At the HSE06 level, ZB GaAs (-1% biaxial strain in the (110) plane) shows a calculated energy band gap of 1.46 eV. As measured, unstrained GaAs (sphalerite, F-43m) has a band gap of 1.43 eV (at Γ).
According to PBEsol, Rb2PdTeSe (Imm2) has a compression modulus of 26 GPa.